{"compound": "non-crystalline InGaZnO4", "system": "Zn atom (bonded to 5 O; 2.49 Å from the defect) at interstitial H (charge -1; as a hydroxyl; nearest metals Zn at 2.4 Å, Zn at 2.5 Å, Ga at 2.5 Å, Ga at 2.5 Å and In at 2.8 Å)", "method": "HSE06 on r2SCAN geometries", "remark": "such values missed their lab check; a learned potential made the glass; metals trap two of the electrons, and in HSE06 such forms are almost never as stable as charge +1", "⁶⁷Zn quadrupole coupling C_Q (eQV_zz/h) [MHz]": -17.4}